an unsupported 6-cation-layer HfO$_{2}$ (001) slab cleaved from the antipolar Pbca phase (indexed on a 10.0 × 5.2 × 5.0 Å cell, with 2 × (O replaced by NH) on each face per 52 Å² cell) was studied in PBEsol on r²SCAN+rVV10 geometries (remark: not checked against measurements), where its surface energy (mean of both faces, relative to the crystal and free NH3 and H2O at 0 K) equals 2.11 J/m2, its energy relative to the bulk monoclinic (P21/c) phase and free NH3 and H2O at 0 K equals 612.7 meV per cation, its energy of the crystal that it was cut from relative to the bulk monoclinic (P21/c) phase equals 42.3 meV per cation and its energy change from the bare film (per O replaced by NH, taking up NH3 and giving off H2O, negative if favorable) equals 0.549 eV.
Within r²SCAN+rVV10, a free-standing (011) film of 8 cation layers cut from polar orthorhombic (Pca21) Hf0.5Zr0.5O2 (polar axis c, Hf and Zr in alternate planes, with 2 H2O taken up on each face and 1 × (H⁺ taken off on the positive face and H⁺ added on the negative face) per 37 Å² cell) (remark: not checked against measurements) is found to have a surface energy (mean of both faces, relative to the crystal and free H2O at 0 K) of 0.42 J/m2, an energy relative to the bulk monoclinic (P21/c) phase and free H2O at 0 K of 160.5 meV per cation and an energy of the crystal that it was cut from relative to the bulk monoclinic (P21/c) phase of 38.7 meV per cation.
Within r²SCAN+rVV10 on rescaled PBEsol geometries, the (3 $\bar{1}$ 1)-oriented surface of titanium mononitride [Fm$\bar{3}$m] (unreconstructed, vicinal to (100), lowest-energy edge termination in PBEsol at midway chemical potentials, whose least coordinated atom is N with 3 neighbours, with 0.5 more N atoms per period than the crystal and its terraces would have) (remark: not checked against measurements) is found to have a surface energy (chemical potentials midway between the pure elements' limits) of 2.66 J/m2.
Within r²SCAN on r²SCAN+rVV10 geometries, the 12-cation-layer α-Al$_{2}$O$_{3}$(10$\bar{1}$0) slab (corundum, R$\bar{3}$c) in vacuum (indexed on a 4.8 × 4.8 × 13.0 Å cell, with 3 × (O replaced by 2 F) on each face per 62 Å² cell) (remark: not checked against measurements) is found to have a surface energy (mean of both faces, relative to the crystal and free HF and H2O at 0 K) of 0.39 J/m2, an energy relative to the bulk α (corundum, R-3c) phase and free HF and H2O at 0 K of 62.5 meV per cation, an energy change from the bare film (per O replaced by 2 F, taking up HF and giving off H2O, negative if favorable) of -2.574 eV and a magnitude of the difference between its faces' vacuum levels of 0.01 eV.
Within r²SCAN on r²SCAN+rVV10 geometries, a Pbcn TiO$_{2}$ (001) slab model (α-PbO$_{2}$ prototype, 4 cation layers, no substrate) (indexed on a 4.5 × 5.5 × 4.9 Å cell, bare) (remark: not checked against measurements) is found to have a surface energy (mean of both faces) of 1.28 J/m2 and a magnitude of the difference between its faces' vacuum levels of 0.00 eV.
Within HSE06 on r²SCAN+rVV10 geometries, a substrate-free ZrO$_{2}$ film with a thickness of 3 cation layers, cut parallel to the (111) plane of the polar Pca21 crystal (polar axis c, with 4 H2O taken up on each face and 1 × (H⁺ taken off on the positive face and H⁺ added on the negative face) per 46 Å² cell) (remark: not checked against measurements) is found to have a surface energy (mean of both faces, relative to the crystal and free H2O at 0 K) of -0.19 J/m2, an energy relative to the bulk monoclinic (P21/c) phase and free H2O at 0 K of -29.0 meV per cation, an energy of the crystal that it was cut from relative to the bulk monoclinic (P21/c) phase of 62.7 meV per cation and an energy change from the bare film (per cell, taking up H2O, negative if favorable) of -7.905 eV.
a Pbcn GeO$_{2}$ (001) slab model (α-PbO$_{2}$ prototype, 6 cation layers, no substrate) (indexed on a 4.3 × 5.3 × 4.8 Å cell, bare) was studied in PBEsol on r²SCAN+rVV10 geometries (remark: not checked against measurements), where its surface energy (mean of both faces) equals 1.41 J/m2, its energy relative to the bulk rutile (P42/mnm) phase equals 434.0 meV per cation, its energy of the crystal that it was cut from relative to the bulk rutile (P42/mnm) phase equals 98.0 meV per cation and its magnitude of the difference between its faces' vacuum levels equals 0.00 eV.
Within LDA on r²SCAN+rVV10 geometries, a free-standing (110) film of 5 cation layers cut from zinc blende (F-43m) GaN (indexed on a 4.5 × 4.5 × 4.5 Å cell, bare) (remark: not checked against measurements) is found to have a surface energy (mean of both faces) of 2.13 J/m2, an energy relative to the bulk wurtzite (P63mc) phase of 773.6 meV per cation, an energy of the crystal that it was cut from relative to the bulk wurtzite (P63mc) phase of 11.4 meV per cation and a magnitude of the difference between its faces' vacuum levels of 0.00 eV.
Within rev-vdW-DF2, the (20$\bar{2}$1) facet of vanadium disilicide [P6$_{2}$22] (outer planes as cut: VSi2/V/Si2/Si at depths of 0.0/0.6/0.7/1.2 Å) (remark: not checked against measurements) is found to have a surface energy of 2.50 J/m2.
The (3 $\bar{1}$ 1)-oriented surface of ruthenium monoaluminide [Pm$\bar{3}$m] (unreconstructed, vicinal to Al-ended (100), third lowest-energy edge termination in PBEsol at midway chemical potentials, whose least coordinated atom is Al with 7 neighbours, with 1 fewer Al atom per period than the crystal and its terraces would have) was studied in LDA on rescaled PBEsol geometries (remark: not checked against measurements), where its surface energy (chemical potentials midway between the pure elements' limits) equals 2.63 J/m2.
The (201) facet of rhodium monosilicide [Pnma] (outer planes as cut: Rh/Si/Si/Rh at depths of 0.0/0.3/0.7/1.1 Å, axes: 5.6 × 3.1 × 6.4 Å) was studied in r²SCAN+rVV10//rev-vdW-DF2 (remark: not checked against measurements), where its surface energy equals 2.71 J/m2.
The (30$\bar{3}$2) facet of ruthenium metal [P6$_{3}$/mmc] (unreconstructed, terrace ending in a close pair of planes, vicinal to (10-11), second lowest-energy edge termination in PBEsol, whose least coordinated atom is Ru with 6 neighbours) was studied in DFT (PBEsol) (remark: not checked against measurements), where its surface energy equals 3.68 J/m2.